Computed values

compound & space group & functional & result \\
\hline
ordered In$_{0.5}$Al$_{0.5}$N & Pmc2$_{1}$ & r2SCAN & max. longitudinal piezo coefficient e 1.17 C m⁻²; maximum longitudinal piezoelectric strain coefficient 5.2 pC/N; largest shear piezoelectric strain coefficient 7.5 pC/N; absolute value of the hydrostatic piezoelectric modulus d$_{h}$ 0.1 pC/N; maximum longitudinal piezoelectric voltage coefficient g$_{33}$* 49.1 mV m/N; max. thickness-mode k² 4.1 % \\
CaO$_{7}$Si$_{2}$V & C2 & r²SCAN+U and HSE06 & max. longitudinal piezo coefficient e 1.09 C m⁻²; maximum longitudinal piezoelectric strain coefficient 6.5 pC/N; largest shear piezoelectric strain coefficient 14.0 pC/N; absolute value of the hydrostatic piezoelectric modulus d$_{h}$ 2.1 pC/N; maximum longitudinal piezoelectric voltage coefficient g$_{33}$* 51.5 mV m/N; max. thickness-mode k² 4.1 % \\
MnO$_{6}$Sc$_{2}$Sn & R3 & r²SCAN+U and HSE06 & max. longitudinal piezo coefficient e 0.11 C m⁻²; maximum longitudinal piezoelectric strain coefficient 1.0 pC/N; largest shear piezoelectric strain coefficient 2.7 pC/N; absolute value of the hydrostatic piezoelectric modulus d$_{h}$ 0.9 pC/N; maximum longitudinal piezoelectric voltage coefficient g$_{33}$* 7.6 mV m/N; max. thickness-mode k² 0.0 % \\
Ag2MgSnS4 & I-4 & r2SCAN & max. longitudinal piezo coefficient e 0.37 C m⁻²; maximum longitudinal piezoelectric strain coefficient 9.0 pC/N; largest shear piezoelectric strain coefficient 17.9 pC/N; absolute value of the hydrostatic piezoelectric modulus d$_{h}$ 0.0 pC/N; maximum longitudinal piezoelectric voltage coefficient g$_{33}$* 113 mV m/N; max. thickness-mode k² 2.1 % \\
GeSe$_{4}$Zn$_{2}$ & I$\bar{4}$2m & r2SCAN & max. longitudinal piezo coefficient e 0.06 C m⁻²; maximum longitudinal piezoelectric strain coefficient 1.0 pC/N; largest shear piezoelectric strain coefficient 3.7 pC/N; absolute value of the hydrostatic piezoelectric modulus d$_{h}$ 0.0 pC/N; maximum longitudinal piezoelectric voltage coefficient g$_{33}$* 12.3 mV m/N; max. thickness-mode k² 0.1 % \\
BiMg2AlO6 & R3 & r2SCAN & max. longitudinal piezo coefficient e 0.21 C m⁻²; maximum longitudinal piezoelectric strain coefficient 1.2 pC/N; largest shear piezoelectric strain coefficient 2.9 pC/N; absolute value of the hydrostatic piezoelectric modulus d$_{h}$ 0.5 pC/N; maximum longitudinal piezoelectric voltage coefficient g$_{33}$* 11.6 mV m/N; max. thickness-mode k² 0.1 % \\
BeTe$_{2}$Zn & Pmn2$_{1}$ & r²SCAN+rVV10 and r²SCAN & max. longitudinal piezo coefficient e 0.14 C m⁻²; maximum longitudinal piezoelectric strain coefficient 1.8 pC/N; largest shear piezoelectric strain coefficient 3.4 pC/N; absolute value of the hydrostatic piezoelectric modulus d$_{h}$ 0.2 pC/N; maximum longitudinal piezoelectric voltage coefficient g$_{33}$* 21.5 mV m/N; max. thickness-mode k² 0.2 % \\
Co$_{3}$CuMg$_{2}$O$_{8}$ & R3m & r²SCAN+U and HSE06 & max. longitudinal piezo coefficient e 0.49 C m⁻²; maximum longitudinal piezoelectric strain coefficient 1.8 pC/N; largest shear piezoelectric strain coefficient 2.3 pC/N; absolute value of the hydrostatic piezoelectric modulus d$_{h}$ 1.1 pC/N; maximum longitudinal piezoelectric voltage coefficient g$_{33}$* 21.1 mV m/N; max. thickness-mode k² 0.9 % \\
CuZn2GaTe4 & I-42m & r²SCAN+rVV10 and r²SCAN & max. longitudinal piezo coefficient e 0.08 C m⁻²; maximum longitudinal piezoelectric strain coefficient 1.1 pC/N; largest shear piezoelectric strain coefficient 1.9 pC/N; absolute value of the hydrostatic piezoelectric modulus d$_{h}$ 0.0 pC/N; maximum longitudinal piezoelectric voltage coefficient g$_{33}$* 10.8 mV m/N; max. thickness-mode k² 0.1 % \\
orthorhombic B$_{3}$BiO$_{6}$ & - & r2SCAN & max. longitudinal piezo coefficient e 1.22 C m⁻²; maximum longitudinal piezoelectric strain coefficient 3.4 pC/N; largest shear piezoelectric strain coefficient 4.8 pC/N; absolute value of the hydrostatic piezoelectric modulus d$_{h}$ 7.9 pC/N; maximum longitudinal piezoelectric voltage coefficient g$_{33}$* 17.7 mV m/N; max. thickness-mode k² 2.3 % \\
AuGaTi & F$\bar{4}$3m & r2SCAN & max. longitudinal piezo coefficient e 0.35 C m⁻²; maximum longitudinal piezoelectric strain coefficient 2.4 pC/N; largest shear piezoelectric strain coefficient 4.1 pC/N; absolute value of the hydrostatic piezoelectric modulus d$_{h}$ 0.0 pC/N; maximum longitudinal piezoelectric voltage coefficient g$_{33}$* 10.3 mV m/N; max. thickness-mode k² 0.2 % \\
InNb$_{3}$O$_{9}$ & P2$_{1}$ & r2SCAN & max. longitudinal piezo coefficient e 4.41 C m⁻²; absolute value of the hydrostatic piezoelectric modulus d$_{h}$ 24.0 pC/N; maximum longitudinal piezoelectric voltage coefficient g$_{33}$* 67.6 mV m/N; max. thickness-mode k² 19.5 %; maximum thickness-shear electromechanical coupling coefficient k² 8.3 %; maximum e$_{31}$,f 1.34 C m⁻² \\
ordered Hg$_{0.5}$Cd$_{0.5}$Te & Pmn2$_{1}$ & r²SCAN+rVV10 and r²SCAN & max. longitudinal piezo coefficient e 0.09 C m⁻²; maximum longitudinal piezoelectric strain coefficient 3.0 pC/N; largest shear piezoelectric strain coefficient 6.5 pC/N; absolute value of the hydrostatic piezoelectric modulus d$_{h}$ 1.3 pC/N; maximum longitudinal piezoelectric voltage coefficient g$_{33}$* 22.0 mV m/N; max. thickness-mode k² 0.1 % \\
Au$_{2}$O$_{7}$Se$_{2}$ & Pba2 & r²SCAN+rVV10 and r²SCAN & max. longitudinal piezo coefficient e 0.45 C m⁻²; maximum longitudinal piezoelectric strain coefficient 11.3 pC/N; largest shear piezoelectric strain coefficient 18.2 pC/N; absolute value of the hydrostatic piezoelectric modulus d$_{h}$ 8.3 pC/N; maximum longitudinal piezoelectric voltage coefficient g$_{33}$* 262 mV m/N; max. thickness-mode k² 9.8 % \\
FeHfRuSi & F$\bar{4}$3m & r2SCAN & max. longitudinal piezo coefficient e 0.32 C m⁻²; maximum longitudinal piezoelectric strain coefficient 1.5 pC/N; largest shear piezoelectric strain coefficient 2.6 pC/N; absolute value of the hydrostatic piezoelectric modulus d$_{h}$ 0.0 pC/N; maximum longitudinal piezoelectric voltage coefficient g$_{33}$* 3.4 mV m/N; max. thickness-mode k² 0.1 % \\
AgGaMg$_{2}$Se$_{4}$ & I$\bar{4}$2m & r²SCAN+rVV10 and r²SCAN & max. longitudinal piezo coefficient e 0.22 C m⁻²; maximum longitudinal piezoelectric strain coefficient 4.5 pC/N; largest shear piezoelectric strain coefficient 8.6 pC/N; absolute value of the hydrostatic piezoelectric modulus d$_{h}$ 0.0 pC/N; maximum longitudinal piezoelectric voltage coefficient g$_{33}$* 62.8 mV m/N; max. thickness-mode k² 0.8 % \\